First-principles data

1. Co<sub>7</sub>Sb<sub>4</sub>Sc<sub>4</sub> [No. 215]: r2SCAN meta-GGA B<sub>0</sub> 134 GPa
2. NaPtGa2 [R-3m]: r2SCAN+rVV10 B<sub>0</sub> 42 GPa
3. GaInRh<sub>2</sub> [No. 225]: r2SCAN meta-GGA B<sub>0</sub> 188 GPa
4. B<sub>3</sub>NbSnTi [No. 187]: r2SCAN meta-GGA B<sub>0</sub> 171 GPa
5. Ca2PbZrSi2O10 [P-1]: r2SCAN meta-GGA B<sub>0</sub> 116 GPa
6. MoO<sub>6</sub>Te [No. 14]: r2SCAN+U B<sub>0</sub> 80 GPa
7. GeNaO<sub>5</sub>RbTi [No. 39]: r2SCAN meta-GGA B<sub>0</sub> 61 GPa
8. Ca2Re2O7 [Cmc21]: r2SCAN meta-GGA B<sub>0</sub> 138 GPa
9. CsLiB2C14 [Pmm2]: r2SCAN meta-GGA B<sub>0</sub> 114 GPa
10. Ag<sub>9</sub>Ru<sub>10</sub>Sc<sub>10</sub>SiZr<sub>5</sub> [No. 79]: GGA-PBEsol B<sub>0</sub> 142 GPa
11. Cd<sub>3</sub>Se<sub>2</sub>Te [No. 156]: r2SCAN+rVV10 B<sub>0</sub> 49 GPa
12. Cl<sub>5</sub>Pu [No. 15]: r2SCAN+rVV10 B<sub>0</sub> 14 GPa
13. AlMo<sub>2</sub>Ti<sub>2</sub> [No. 166]: r2SCAN meta-GGA B<sub>0</sub> 160 GPa
14. MoNaSSe [No. 2]: r2SCAN meta-GGA B<sub>0</sub> 75 GPa
15. AlGe<sub>2</sub>Te<sub>3</sub>Zr<sub>3</sub> [No. 59]: r2SCAN+rVV10 B<sub>0</sub> 95 GPa
16. AgCd<sub>2</sub>GaS<sub>2</sub>Se<sub>2</sub> [No. 8]: r2SCAN+rVV10 B<sub>0</sub> 52 GPa